DFT results

- YAl2BN4 [P2/m]: PET-OMat-S (machine-learned potential) volume 10 Å³ per atom
- LiSeAsS [Cm]: LDA electron effective mass 0.08 electron masses
- InSb₃STe₅ [Cm]: rVV10 (remark: without LO-TO splitting) highest zone-center phonon 177 cm⁻¹
- technetium palladium oxide TcPdO₄ [P2₁/c]: SOGGA11 (remark: doubtful: it includes the strain energy of another functional's geometry) formation energy -0.6 eV per atom
- titanium iron germanide TiFeGe [P6₃/mmc]: PBEsol lattice constant a 4.136 Å, lattice constant c 5.252 Å, density 7.526 g/cm³, mean distance to the nearest neighbour 2.467 Å
- α-tantalum hemicarbide [P3̄m1], strained +3.38% in shear between [11̄00] and [0001]: MS2 computed band gap 0.0 eV; vs measured: unstrained Ta2C (P-3m1): band gap 0 eV (a metal, no gap)
- TaVP2O10 [P4mm]: HSE06 computed band gap 3.0 eV
- ruthenium cobalt oxide RuCoO₃ [R3̄]: r²SCAN (remark: doubtful: it includes the strain energy of another functional's geometry) formation energy -1.1 eV per atom